Computed values

Ba2CuOsO6 [I4/m], (112) surface; r²SCAN; surface formation energy: 0.67 J m⁻²
PtTbGe₂ [Immm, no. 71], (001) slab; r²SCAN; surface formation energy: 1.20 J m⁻²
GePN3 [P21], (100) surface; r²SCAN; surface formation energy: 1.36 J m⁻²
Ag₂BaO₂ [I4₁/amd, no. 141], (211) slab; r²SCAN (remark: perhaps lowered by a distortion); surface formation energy: 0.74 J m⁻²
half-Heusler YPdSb [F-43m], (310) surface; r²SCAN; surface formation energy: 1.24 J m⁻²
MoScSi [P6̄2m, no. 189], (303̄1) slab; r²SCAN; surface formation energy: 2.06 J m⁻²
NiRb₂O₂ [I4/mmm, no. 139], (110) slab; r2SCAN+U; surface formation energy: 0.21 J m⁻²
V₂AlO₄ [Fd3̄m, no. 227], (103) slab; r²SCAN; surface formation energy: 1.94 J m⁻²
Ir2HfIn [I4/mmm], (112) surface; r²SCAN; surface formation energy: 1.73 J m⁻²
LiCa4B3N6 [Im-3m], (110) surface; r²SCAN; surface formation energy: 1.37 J m⁻²
rocksalt KI, (100) slab; r2SCAN+rVV10; surface formation energy: 0.17 J m⁻² [experiment: KI (Fm-3m): surface energy 0.139 J/m² ((001) face, extrapolated to 0 K, cleavage or contact angle)]
Ni4Au2Si7 [C2/m], (40-1) surface, no spin; r²SCAN; surface formation energy: 1.35 J m⁻²